Calculated properties

With r2SCAN+D3(BJ), we obtain for Sn2O3H2 (R-3) (remark: doubtful: the cells may differ in a second way, such as a distortion that only some of them made, so their differences needn't come from the stated change) a directionally averaged hole effective mass (harmonic mean) of 1.498 mₑ.

With GGA-PBEsol, we obtain for ordered In0.2Al0.8Sb (Cm) (with the lattice vectors of InGa4Sb5) a directionally averaged hole effective mass (harmonic mean) of 0.171 mₑ.

Calculations on CdHgPCl (Pmm2) with GGA-PBE (remark: doubtful) yield a directionally averaged hole effective mass (harmonic mean) of 0.490 mₑ.

With optB88-vdW, we obtain for NaBiOTe (P4/nmm) (remark: doubtful: the gap is so narrow that the bands may be inverted) a directionally averaged hole effective mass (harmonic mean) of 0.475 mₑ.

Calculations on Ba3Ti2SnO9 (Cmmm) with GGA-PBEsol yield a directionally averaged hole effective mass (harmonic mean) of 1.123 mₑ.

Calculations on a sheet of MoSeTe with r2SCAN meta-GGA yield a directionally averaged hole effective mass (harmonic mean) of 0.621 mₑ.

Calculations on Ge3Si3N8 (Cc) (+1% biaxial strain in the (001) plane) with GLLB-SC (remark: doubtful) yield a directionally averaged hole effective mass (harmonic mean) of 1.409 mₑ.

With revPBE, we obtain for SnO2 (Fd-3m) (P = 1.5 GPa) (remark: doubtful) a directionally averaged hole effective mass (harmonic mean) of 2.808 mₑ.

With GGA-PBEsol, we obtain for PbY2ZrO6 (I-42m) a directionally averaged hole effective mass (harmonic mean) of 1.559 mₑ.

With revPBE, we obtain for ordered Ga1.5Al0.5O3 (Cm) a directionally averaged hole effective mass (harmonic mean) of 3.265 mₑ.

With r2SCAN meta-GGA, we obtain for KBiHf2O6 (Fm-3m) (remark: doubtful) a directionally averaged hole effective mass (harmonic mean) of 1.621 mₑ.

Calculations on MgSiO3 (Ibam) with mBJ yield a directionally averaged hole effective mass (harmonic mean) of 2.946 mₑ.

With PBE+U, we obtain for Ta2O5 (C2/m) a directionally averaged hole effective mass (harmonic mean) of 2.076 mₑ.

With DFT-LDA, we obtain for KMgSb (P4/nmm) (-1.5% biaxial strain parallel to (110)) (remark: doubtful) a directionally averaged hole effective mass (harmonic mean) of 0.505 mₑ.

With r2SCAN meta-GGA, we obtain for Zn2ZrTiO6 (C2/m) (+2% biaxial strain in the (001) plane) (remark: doubtful) a directionally averaged hole effective mass (harmonic mean) of 0.846 mₑ.

With GGA-PBE, we obtain for Rb4PdPtC4 (C2/m) (under +3% shear between [010] and [100]) (remark: doubtful) a directionally averaged hole effective mass (harmonic mean) of 0.516 mₑ.

With PBE+D3(BJ), we obtain for SnS2 (Fd-3m) a directionally averaged hole effective mass (harmonic mean) of 0.735 mₑ.

Calculations on ScGaAlN3 (P3m1) (under +1.8% shear between [1-100] and [11-20]) with GGA-PBE yield a directionally averaged hole effective mass (harmonic mean) of 0.625 mₑ, an energy relative to the unstrained structure of 1.592 meV atom⁻¹ and a shear component of the stress tensor of 2.857 GPa.

Calculations on ordered Sn0.5Si0.5C (P-4m2) (+0.8% uniaxial deformation along [100]) with GGA-PBE yield a directionally averaged hole effective mass (harmonic mean) of 0.367 mₑ, an energy relative to the unstrained structure of 0.742 meV atom⁻¹ and a uniaxial stress (tension positive) of 2.444 GPa.

Calculations on Li2TiWO6 (R3) with PBEsol+U yield a directionally averaged hole effective mass (harmonic mean) of 1.913 mₑ.

Calculations on SnPbSeTe (Pmn21) (P = 3 GPa) with TASK yield a directionally averaged hole effective mass (harmonic mean) of 0.226 mₑ.

Calculations on Mo4SSe7 (P3m1) (+1% biaxial strain in the (0001) plane) with PBE+D3(BJ) yield a directionally averaged hole effective mass (harmonic mean) of 0.971 mₑ, an energy relative to the unstrained structure of 2.441 meV atom⁻¹ and an average in-plane stress (tensile positive) of 2.188 GPa.

With PBE+D3(BJ), we obtain for SnZrGe2O8 (Pmm2) a directionally averaged hole effective mass (harmonic mean) of 1.711 mₑ.

With r2SCAN+D3(BJ)-ATM, we obtain for La2YAl3O9 (P-3m1) (+0.8% uniaxial deformation along [11-20]) a directionally averaged hole effective mass (harmonic mean) of 0.871 mₑ, an energy relative to the unstrained structure of 0.779 meV atom⁻¹ and a uniaxial stress (tension positive) of 2.954 GPa.

With revPBE, we obtain for ordered W0.5Mo0.5O3 (Pm) (remark: doubtful) a directionally averaged hole effective mass (harmonic mean) of 1.734 mₑ.

Calculations on PbTiO2Se (P4mm) with GGA-PBEsol yield a directionally averaged hole effective mass (harmonic mean) of 0.534 mₑ, a shear modulus (VRH average) of 35.93 GPa, a VRH Young's modulus of 96.27 GPa, an elastic constant C11 of 188.9 GPa and an elastic constant C12 of 86.57 GPa.

Calculations on Ba2ZrSnO6 (P4/mmm) with vdW-DF-cx (remark: doubtful) yield a directionally averaged hole effective mass (harmonic mean) of 1.138 mₑ.

Calculations on ZnSc2O4 spinel with GGA-PBEsol yield a directionally averaged hole effective mass (harmonic mean) of 0.926 mₑ, a shear modulus (VRH average) of 75.98 GPa, a VRH Young's modulus of 197.1 GPa, an elastic constant C11 of 240.1 GPa and an elastic constant C12 of 122.4 GPa.

With GGA-PBE, we obtain for ordered Si2.5Ge0.5N4 (Pm) (+1.5% biaxial (001) strain at constant perpendicular cell length) a directionally averaged hole effective mass (harmonic mean) of 1.103 mₑ, an energy relative to the unstrained structure of 7.765 meV atom⁻¹ and an average in-plane stress (tensile positive) of 7.517 GPa.

Calculations on ordered In0.25Sc0.25Al0.5N (P3m1) (+2% biaxial strain parallel to (10-10)) with GGA-PBE yield a directionally averaged hole effective mass (harmonic mean) of 0.760 mₑ, an energy relative to the unstrained structure of 8.576 meV atom⁻¹ and an average in-plane stress (tensile positive) of 5.389 GPa.

With GGA-PBE, we obtain for ordered AlAs0.5Sb0.5 (R3m) a directionally averaged hole effective mass (harmonic mean) of 0.176 mₑ.

Calculations on Pb2TiSnO6 (Pmm2) (+0.75% biaxial strain parallel to (100)) with GGA-PBE (remark: doubtful) yield a directionally averaged hole effective mass (harmonic mean) of 0.653 mₑ.